First-principles data

r2SCAN+U gives FeF3 (Im-3) a mass per unit volume of 3.50 g cm⁻³. In experiments on FeF3 (hexagonal), the density is 3.52 g/cm³. DFT (r2SCAN) predicts that YTa2Os3 (P4/mmm) has a mass per unit volume of 16.31 g cm⁻³, an energy above the convex hull of competing phases of 36 meV per atom, a crystal binding energy relative to isolated atoms of 7.74 eV/atom and a DOS(EF) of 0.55 per eV per atom. r2SCAN+rVV10 predicts that K3Nb(O2)4 (I-42m) has a mass per unit volume of 3.21 g cm⁻³, an energy above the convex hull of competing phases of 98 meV per atom and a crystal binding energy relative to isolated atoms of 4.28 eV/atom. DFT (r2SCAN) gives Na2Pd2O3 (P-1) a mass per unit volume of 5.76 g cm⁻³ and a crystal binding energy relative to isolated atoms of 3.74 eV/atom.